Simulation summary

We ran PBE on the (001) face of B1 InN (9.3 Å thick film) (remark: doubtful) and found that its density of states within about 0.2 eV of the Fermi energy is 0.061 states/eV per atom. When the (10-11) face of hexagonal GeSb2Te4 (3.7 Å thick film) is calculated with r2SCAN (remark: doubtful), the density of states within about 0.2 eV of the Fermi energy is 0.473 states/eV per atom. When a two-dimensional crystal of ordered CuSe0.5Te0.5 in Pmm2, no. 25 (1L) is calculated with LDA (remark: doubtful), the density of states within about 0.2 eV of the Fermi energy is 0.364 states/eV per atom. We ran PBEsol on the (110) face of B2 ScMg in Pm-3m, no. 221 (10.1 Å thick film) and found that its density of states within about 0.2 eV of the Fermi energy is 1.470 states/eV per atom. We ran PBE+D3(BJ) on AlCuH4 in Cmmm, no. 65 and found that its density of states within about 0.2 eV of the Fermi energy is 0.019 states/eV per atom. We ran PBE on the (111) surface of Al in Fm-3m (16.2 Å film) and found that its density of states within about 0.2 eV of the Fermi energy is 0.421 states/eV per atom. We ran PBE on a (111) slab of Ru (approximately 11 Å thick) and found that its density of states within about 0.2 eV of the Fermi energy is 1.274 states/eV per atom. When the (010) face of MnRhS4 in P21/c, no. 14 (8.2 Å thick film) is calculated with vdW-DF-C09 (remark: doubtful), the density of states within about 0.2 eV of the Fermi energy is 0.417 states/eV per atom.